AgBrCl (P2₁/m) / vdW-DF-C09 / calculated band gap 0.00 eV
AlB2-type hafnium diboride, +1.5% uniaxial strain along [11-20] / rev-vdW-DF2 / calculated band gap 0.00 eV; vs lab value: unstrained HfB2 (P6/mmm): band gap 0 eV (a metal, no gap)
RuGa₂Al₆ (P6̄2m) / DFT-PBEsol / calculated band gap 0.00 eV
hexagonal germanium dioxide, -3% biaxial strain in the (0001) plane / DD-RSH-CAM / calculated band gap 7.88 eV; vs lab value: unstrained GeO2 (hexagonal, quartz type, P3121): band gap 6.6 eV
Mg2Hg2ZnTe5 (R3m) / r2SCAN+D4 / calculated band gap 0.73 eV
Mg₃Y₆AlIn₂ (Immm) / DFT-PBEsol / calculated band gap 0.00 eV
Cu₂GeSiAs₄ (I4̄2m) / DFT-r2SCAN / calculated band gap 0.00 eV
LiO₂Cl (Cmcm), at 3 GPa / r2SCAN+rVV10 / calculated band gap 2.75 eV
1T-niobium diselenide (P3̄m1), at 4 GPa / rVV10 / calculated band gap 0.00 eV; vs lab value: NbSe2 (2H, P63/mmc) at ambient pressure: band gap 0 eV (a metal, no gap)
Ba₂Tl₂O₅ (Ima2), -2.4% biaxial strain in the (001) plane / B1WC / calculated band gap 0.00 eV
calcium nitride bromide (R3m) / DFT-HSE06 / calculated band gap 3.56 eV
Heusler MnFe₂Si, -0.8% biaxial strain in the (110) plane / DFT (LDA) / calculated band gap 0.00 eV
Cu3Te2 (P-3m1), on the lattice of Ag3Te2 / DFT-r2SCAN / calculated band gap 0.00 eV
Li₂AcAlTeSe₂S (P1) / DFT-HSE06 / calculated band gap 2.82 eV
Zr₂Ti₃Ir (R3̄m) / SCAN+rVV10 / calculated band gap 0.00 eV
V₂Co (Fmmm) / MS1 / calculated band gap 0.00 eV
BaGe2P2 (C2/m) / DFT-HSE06 / calculated band gap 0.00 eV
TiNb (Fd3̄m) / DFT-HSE06 / calculated band gap 0.00 eV
ordered Mg₀.₆Zn₀.₄S (C2/m) / r2SCANh / calculated band gap 2.32 eV
GeSi7 (P3m1), -0.5% biaxial strain in the (10-10) plane / r2SCANh / calculated band gap 0.95 eV
Zr₆RuAlC₄ (P6̄m2) / DFT-HSE06 / calculated band gap 0.00 eV
HfTaAu (P4/nmm) / DFT (LDA) / calculated band gap 0.00 eV
Sn₂HfSiO₆ (R3), -2% biaxial strain in the (0001) plane / DFT (LDA) / calculated band gap 1.93 eV
Ba₂SrNa (F4̄3m), on the lattice of Ba2SrCa / DFT-HSE06 / calculated band gap 0.00 eV
Mg2SiO4 (Fd-3m) / SCAN / calculated band gap 6.00 eV; vs lab value: Mg2SiO4 (forsterite, Pnma): band gap 8.4 eV (single crystal)
Ca2MgAg (Cmmm) / DFT (LDA) / calculated band gap 0.00 eV
InGaAlN₃ (P3m1), at 5 GPa / DFT-PBEsol / calculated band gap 0.86 eV
RhInO₄ (P2₁/c) / HISS (remark: doubtful: a missing or small moment may come from starting with too little spin, or none) / calculated band gap 1.06 eV
VCr3B8 (P6/mmm) / DFT-HSE06 / calculated band gap 0.00 eV
BaSi6N8O (Imm2), at 9 GPa / DFT-HSE06 / calculated band gap 5.67 eV
CuInGeS₄ (I4̄), +1% biaxial strain in the (100) plane / DFT-PBEsol / calculated band gap 1.10 eV
MgLuPdAg (F4̄3m) / r2SCAN+D3(BJ) / calculated band gap 0.00 eV